First-principles data

[r2SCAN+rVV10] vitreous GeO2, one Ar atom, most stable site in a single supercell, center 3.25 Å from the nearest unperturbed host atom, shortest guest–host distance d(Ar–O) = 3.29 Å, static (remark: a learned potential made the glass): Bader effective charge of argon = 0.00 e, max. glass-atom displacement = 0.04 Å, strain energy E_strain of the host glass = 0.00 eV